Simulation summary

Within r²SCAN, a neutral H vacancy (VH) in paradamite (Zn2AsO5H) (under hydrogen-rich conditions) is found to have a formation energy of 2.99 eV.